Simulation summary

We ran DFT-r2SCAN on Ga$_{2}$S$_{2}$Se (Cc) and found that its shear modulus is 24.1 GPa, its Young's modulus is 58.9 GPa, its Poisson ratio is 0.22, its density is 4.03 g/cm³, its hydrostatic bulk modulus is 33.7 GPa and its universal anisotropy index is 0.35.
When Co$_{3}$Fe$_{5}$ (Im$\bar{3}$m) is calculated with DFT-r2SCAN, the shear modulus is 122 GPa, the Young's modulus is 306 GPa, the Poisson ratio is 0.25, the density is 8.30 g/cm³, the hydrostatic bulk modulus is 206 GPa and the universal anisotropy index is 0.37.
We ran DFT-r2SCAN on B$_{4}$Ca$_{2}$Ir$_{5}$ (Fmmm) and found that its shear modulus is 109 GPa, its Young's modulus is 278 GPa, its Poisson ratio is 0.27, its density is 11.8 g/cm³, its hydrostatic bulk modulus is 200 GPa and its universal anisotropy index is 0.23.
We ran DFT-r2SCAN on CIn$_{2}$Rh$_{6}$ (P4/mmm) and found that its shear modulus is 81.2 GPa, its Young's modulus is 217 GPa, its Poisson ratio is 0.33, its density is 11.1 g/cm³, its hydrostatic bulk modulus is 216 GPa and its universal anisotropy index is 0.78.